Calculated properties

MgSiO3 (C2/m) / DFT-PBEsol / shortest distance from Mg to another atom: 1.902 Å